Simulation summary

DFT-PBEsol predicts that the (100) facet of monoclinic Ni5Cu6 [C2/m] (12.2 Å thick) has a workfunction of 4.72 eV.

DFT-r2SCAN gives the (101) facet of tetragonal Cr3B2 [P4/mbm] (8.9 Å thick) (remark: doubtful: the cells may be in different spin or electronic states, so their differences needn't come from the stated change) a workfunction of 4.18 eV.

DFT (LDA) gives the (010) surface of HT-TiPtGe [Pnma] (5.8 Å film) a workfunction of 4.77 eV.

DFT-PBEsol gives the (100) facet of tetragonal GeSiC [I-4m2] (6.6 Å thick) a workfunction of 4.56 eV.